{"compound": "Ga6PSb2As3", "space_group": "P1", "method": "r2SCAN", "E_mix (ref. Ga6PAs5 and Ga6PSb5, both C2) [meV atom⁻¹]": 17.01}